Q: What does ωB97X-D3(BJ) give for the gas-phase protonolysis TS for Ga(CH3)I2 + HI → GaI3 + CH4 (singlet path)?
A: The abs(ν_imag) is 1102 cm^-1, the Ga–H bond length (additional bond between the reactants) is 1.89 Å, the bond order (Mayer) of the additional Ga···H bonding interaction between the reactants is 0.13 and the sum of Hirshfeld charges on the atoms of the first reactant is -0.04 e.

Q: What does ωB97X-D3(BJ) give for the transition state of the gas-phase abstraction Ir(Me-amd)(CO)2 + Cl → Ir(CH3NC(CH2)NCH3)(CO)2 + HCl (doublet path; Me-amd: N,N'-dimethylacetamidinate)?
A: The abs(ν_imag) is 1112 cm^-1, the sum of Hirshfeld charges on the atoms of the first reactant is 0.46 e and the spin density summed over the first reactant's atoms is 1.02.